First-principles data

monoclinic HfO$_2$, molybdenum interstitial, overall spin moment 1 μB when the defect charge is -1, 0 μB when it is -2 by r²SCAN (remark: the carrier changes its orbital on the way; such barriers missed their lab check, and real ones can be far lower) -> classical e⁻ capture barrier (CCD curve crossing, q$_{initial}$ = -1) 0.20 eV, Marcus activation energy for electron capture by the defect in charge state -1 0.14 eV